Calculated properties

We ran r²SCAN+SOC on LaCuSTe (P21/c) and found that its ΔH$_f$ is -1.51 eV per atom.